At the PBE level, HfTiS4 [Pc] shows a lattice constant a of 5.970 Å, a lattice constant b of 6.245 Å, a lattice constant c of 6.026 Å, a density of 5.243 g/cm³, a mean distance to the nearest neighbour of 2.453 Å and a β of the conventional cell of 90.83 °.
According to PBEsol, a 2D sheet of ordered Mo0.5W0.5Te2 (remark: doubtful) has a lattice constant a of 3.430 Å and a lattice constant b of 6.262 Å.
According to PBEsol, Cl substituting for O in TiSiN2O [Cc] (16.7% Cl) has a lattice constant a of 9.748 Å, a lattice constant b of 5.837 Å, a lattice constant c of 5.069 Å, a mean distance from the doped site to its 2 nearest neighbours of 2.291 Å and a change in volume per atom of 2.266 %.
According to PBEsol, substitutional Nb on the Sn site (Nb_Sn) in SnWO5 [#26] (1 in 4) has a lattice constant a of 3.777 Å, a lattice constant b of 7.702 Å, a lattice constant c of 6.327 Å, a mean distance from the doped site to its 6 nearest neighbours of 1.992 Å and a change in volume per atom of -0.250 %.
At the r²SCAN level, Zr substituting for Sc in B2 ScRu [Pm-3m] (25% Zr) shows a lattice constant a of 3.208 Å, a mean distance from the doped site to its 8 nearest neighbours of 2.778 Å and a change in volume per atom of 1.334 %.
According to PBEsol, substitutional Hg on the In site (Hg_In) in InAlPSb [#8] (under +2.25% of biaxial strain in the (11-20) plane (on the ordered crystal's own axes), 11.1% Hg) has a lattice constant a of 7.523 Å, a lattice constant b of 4.153 Å, a lattice constant c of 7.124 Å, a mean distance from the doped site to its 4 nearest neighbours of 2.647 Å and a change in volume per atom of -0.811 %.
According to r²SCAN, substitutional Fe on the Mn site (Fe_Mn) in rutile-type manganous fluoride (1 in 8) has a lattice constant a of 4.843 Å, a lattice constant c of 3.294 Å, a mean distance from the doped site to its 6 nearest neighbours of 2.083 Å and a change in volume per atom of -0.986 %.
According to PBE, Y2ScAlN4 [R-3m] has a lattice constant a of 3.283 Å and a lattice constant c of 31.77 Å.